Y2C3N6 in C2/m by HSE06 → minimum first-shell distance around Y 2.335 angstrom, largest Y–ligand distance in the first coordination shell 2.509 angstrom
In4Y2O9 in Cm by r²SCAN → minimum first-shell distance around Y 2.170 angstrom, largest Y–ligand distance in the first coordination shell 2.527 angstrom
Ta2YLaO8 in P2 by HSE06 → minimum first-shell distance around Y 2.284 angstrom, largest Y–ligand distance in the first coordination shell 2.647 angstrom
Y6AsP4Bi in C2/m by r²SCAN → minimum first-shell distance around Y 2.793 angstrom, largest Y–ligand distance in the first coordination shell 3.041 angstrom
Y2C3 in I-43d, uniaxial [110] strain of -3% by r²SCAN (remark: doubtful: the cells may differ in a second way, such as a distortion that only some of them made, so their differences needn't come from the stated change) → minimum first-shell distance around Y 2.447 angstrom
Ag4Pt4ScY3 in Cm by r²SCAN → minimum first-shell distance around Y 2.863 angstrom, largest Y–ligand distance in the first coordination shell 3.259 angstrom
Sc2YLa3O6 in C2/m by r²SCAN → minimum first-shell distance around Y 2.141 angstrom, largest Y–ligand distance in the first coordination shell 2.141 angstrom
Y3Ru2Zn4 in C2/m by r²SCAN → minimum first-shell distance around Y 2.865 angstrom, largest Y–ligand distance in the first coordination shell 3.781 angstrom